First-principles data

compound	space group	case	method	result	experiment
PbAl2TiO6	#121	-	DFT (PBE)	unit cell dimension a 5.323 Å; lattice parameter c 7.375 Å; ρ 6.438 g/cm3; mean nearest-neighbour distance 1.988 Å; distance from oxygen to the closest atom in its first coordination shell 1.844 Å; longest O bond length in the first coordination shell 1.998 Å	-
LiMg14SbO16	#123	biaxially strained by +0.75% in the (110) plane	DFT (PBEsol)	unit cell dimension a 8.568 Å; lattice parameter c 4.314 Å; ρ 3.801 g/cm3; mean nearest-neighbour distance 2.065 Å; distance from antimony to the closest atom in its first coordination shell 2.157 Å; longest Sb bond length in the first coordination shell 2.242 Å	-
Mg2Zn2S3Se	#38	biaxially strained by -1% in the (100) plane	DFT (PBE)	unit cell dimension a 4.009 Å; b-axis lattice constant 7.910 Å; lattice parameter c 11.20 Å; ρ 3.315 g/cm3; mean nearest-neighbour distance 2.402 Å; distance from sulfur to the closest atom in its first coordination shell 2.366 Å	-
MoRu4	#187	biaxially strained by +2% in the (0001) plane	DFT (PBEsol)	unit cell dimension a 2.765 Å; lattice parameter c 21.30 Å; ρ 11.79 g/cm3; mean nearest-neighbour distance 2.646 Å; distance from ruthenium to the closest atom in its first coordination shell 2.621 Å; longest Ru bond length in the first coordination shell 2.765 Å	-
TiMo3C4	C2/m	-0.5% biaxial strain in the (001) plane	DFT (PBEsol)	unit cell dimension a 10.13 Å; b-axis lattice constant 3.019 Å; lattice parameter c 5.301 Å; ρ 7.995 g/cm3; mean nearest-neighbour distance 2.134 Å; distance from molybdenum to the closest atom in its first coordination shell 2.125 Å	-
SrZrRu6Si4	#191	under 4 GPa pressure	DFT (PBEsol)	unit cell dimension a 5.440 Å; lattice parameter c 7.209 Å; ρ 8.067 g/cm3; mean nearest-neighbour distance 2.501 Å; distance from ruthenium to the closest atom in its first coordination shell 2.361 Å; longest Ru bond length in the first coordination shell 2.720 Å	-
Nb2InC MAX phase	-	biaxially strained by +1.5% in the (11-20) plane	r2SCAN meta-GGA	unit cell dimension a 3.211 Å; lattice parameter c 14.66 Å; ρ 8.031 g/cm3; mean nearest-neighbour distance 2.412 Å; distance from indium to the closest atom in its first coordination shell 3.079 Å; longest In bond length in the first coordination shell 3.211 Å	unstrained Nb2InC (MAX phase, P63/mmc): a = 3.17 Å; unstrained Nb2InC (P63/mmc): density = 8.3 g/cm³
Pr2Mn3Ge2	Pmma	-	DFT (PBE)	unit cell dimension a 8.959 Å; b-axis lattice constant 4.141 Å; lattice parameter c 7.521 Å	-